a single Mo adatom on Ta(110) with Ga in a quarter of its top layer by RPBE (remark: not checked against measurements; the added element's arrangement is assumed) => ΔE_hop, easy direction 1.304 eV, Ea (exchange mechanism, adatom with surface atom) 0.996 eV
lone molybdenum atom on copper (100) carrying 25% of a monolayer of iodine by r2SCAN+rVV10 (remark: not checked against measurements; a lower route may have been missed; the added element's arrangement is assumed) => ΔE_hop, easy direction 0.517 eV
single molybdenum adatom on molybdenum (110) with ruthenium on a quarter of the top-layer lattice sites by r2SCAN+rVV10 (remark: not checked against measurements; the added element's arrangement is assumed) => ΔE_hop, easy direction 0.918 eV
lone Mo adatom on the Ta-alloyed Ru(0001) surface, with Ta in 25% of top-layer sites by r2SCAN+rVV10 (remark: not checked against measurements; the added element's arrangement is assumed) => ΔE_hop, easy direction 1.482 eV
lone Mo adatom on the Zr-alloyed W(110) surface, with Zr in 25% of top-layer sites by r2SCAN+rVV10 (remark: not checked against measurements; the added element's arrangement is assumed) => ΔE_hop, easy direction 2.128 eV
one adsorbed S atom on an Co(0001) substrate by r2SCAN+rVV10 (remark: this method missed its lab check on barriers) => ΔE_hop, easy direction 0.150 eV
one adsorbed B atom on an Ir(111) substrate by RPBE (remark: the same calculation in r2SCAN+rVV10 missed its lab check on barriers) => ΔE_hop, easy direction 0.576 eV